Simulation summary

## the reaction Ru(CH2CHCHCH2)(PhEt)* + O* → Ru(cyclo[C(CHCH3)CHCHCHCHCH])(CH2CHCHCH2)* + OH* on Ru(0001) precovered with 5.0 O per nm², 1.59 nm² cell, PhEt: ethylbenzene
RPBE//rev-vdW-DF2 results
remark: the clean surface's cell may differ in width
transition-state energy relative to that on the clean surface, both referenced to the gas phase: 1.12 eV

## reaction IrF₆* + B* → IrF₅* + BF* on Ir(211) precovered with 3.7 B per nm², supercell area of 1.09 nm²
RPBE//rev-vdW-DF2 results
remark: the barrier may be too high, as the path starts above the reactants' lowest state; the clean surface's value is doubtful; it binds differently on the clean surface
transition-state energy relative to that on the clean surface, both referenced to the gas phase: -0.44 eV

## loss of one F atom from adsorbed MoOF₄ to the Mo(110) surface, leaving MoOF₃* and F*, at a boron precoverage of 23.2 atoms per nm², supercell area of 1.12 nm²
RPBE//rev-vdW-DF2 results
remark: DFT didn't follow the whole path; it binds differently on the clean surface
transition-state energy relative to that on the clean surface, both referenced to the gas phase: 1.90 eV